| Crystal | Symmetry | Case | Method | Volume [Å³/atom] |
|---|---|---|---|---|
| Ni4Mo3WS16 | C2 | - | BEEF-vdW | 17.0 |
| cubic InLa6Se8 | #225 | - | PET-OMat-S (machine-learned potential) | 30.2 |
| cubic AlZnIr2 | #221 | - | DFT-r2SCAN | 13.5 |
| cubic CuTa | #221 | - | optB88-vdW | 15.0 |
| tetragonal AgErLa2 | #139 | - | DFT-PBEsol | 29.1 |
| PdCuZn4 | C2/m | - | PET-OMAD-S (machine-learned potential) | 13.2 |
| hexagonal Ga5PtSc3 | #189 | - | MACE-MPA-0 (machine-learned potential) | 17.9 |
| monoclinic Ga4In3SbAs6 | #8 | (001) plane strained biaxially by +2% | PET-OMat-S (machine-learned potential) | 27.9 |